Calculated properties

SiO2 in C2/m, point defect Al_Si (site 2 of 3), substituted fraction x = 1/12 by r²SCAN+D4 -> computed widest gap near the Fermi level 6.117 eV, computed gap between filled and empty levels 0.000 eV [experimental value: undoped SiO2 (quartz, P3121): band gap 9.0 eV (approximate)]
In3Ga4P4As3 in R3m, point defect V_Ga (q = 0) (next to 4 As), calculated in a cell of 42 atoms by r²SCAN+D3(BJ) (remark: doubtful: the moment doesn't fit the electron count, so bands are partly filled on this k-mesh) -> computed widest gap near the Fermi level 0.473 eV, computed gap between filled and empty levels 0.000 eV
Cd5HgSSe5 in R3, point defect Mg_Cd (site 2 of 3), substituted fraction x = 1/10 by HLE17 -> computed widest gap near the Fermi level 1.381 eV, computed gap between filled and empty levels 1.381 eV
CsCaAt3 in Cmcm, point defect I_At (4-fold site), I doping level: 16.7% by HSE06 -> computed widest gap near the Fermi level 3.773 eV, computed gap between filled and empty levels 3.773 eV
ordered Ba0.5Sr0.5Al2O4 in Imm2 by TM -> computed widest gap near the Fermi level 4.383 eV, computed gap between filled and empty levels 4.383 eV
In5AlP4As2 in Pm, point defect P_As (q = 0) (next to 2 Al and 2 In), calculated in a cell of 24 atoms by vdW-DF-cx -> computed widest gap near the Fermi level 0.582 eV, computed gap between filled and empty levels 0.582 eV
Rb2CoNi2S4 in Fmmm, point defect Ni_Co (q = 0), calculated in a cell of 36 atoms by r²SCANh -> computed widest gap near the Fermi level 1.585 eV, computed gap between filled and empty levels 1.585 eV, net spin moment of the cell 3 μB, largest spin moment on one atom 1.098 μB
ScAl2N3 in Cm, point defect Mg_Sc (site 2 of 2), substituted fraction x = 1/6 by CAM-B3LYP -> computed widest gap near the Fermi level 4.368 eV, computed gap between filled and empty levels 3.211 eV, net spin moment of the cell 1 μB, largest spin moment on one atom 0.316 μB
SnGeBi2Te5 in R3m, neutral Ge-on-Sn antisite, 36-atom cell by HSE06 -> computed widest gap near the Fermi level 0.417 eV, computed gap between filled and empty levels 0.417 eV
tetragonal SrHfO3 in I4/mcm by LDA -> computed widest gap near the Fermi level 3.955 eV, computed gap between filled and empty levels 3.955 eV [experimental value: SrHfO3 (cubic perovskite, Pm-3m): band gap 6.1 eV]
HfSHBr, sheet by r2SCAN -> computed widest gap near the Fermi level 2.790 eV, computed gap between filled and empty levels 2.790 eV
YSc5AlN7 in Cm, point defect V_N (q = 0) (site 1 of 7), calculated in a cell of 28 atoms by MS1 -> computed widest gap near the Fermi level 0.502 eV, computed gap between filled and empty levels 0.000 eV
Ga2AlPAs2 in P3m1, point defect V_Ga (q = 0) (site 1 of 4), calculated in a cell of 48 atoms by r2SCAN -> computed widest gap near the Fermi level 0.957 eV, computed gap between filled and empty levels 0.000 eV
ordered chalcopyrite ZnSnP2, point defect Pb_Sn, substituted fraction x = 1/10 by HSE06 -> computed widest gap near the Fermi level 1.506 eV, computed gap between filled and empty levels 1.506 eV [experimental value: undoped ZnSnP2 (I-42d): band gap 1.66 eV (298 K, direct)]
ordered In0.375Ga0.375Al0.25Sb in Cm by HSE06 -> computed widest gap near the Fermi level 0.411 eV, computed gap between filled and empty levels 0.411 eV
Cd3HgS4 in P-43m, Au substituting for Cd, 1 in 12 by r2SCAN -> computed widest gap near the Fermi level 0.660 eV, computed gap between filled and empty levels 0.000 eV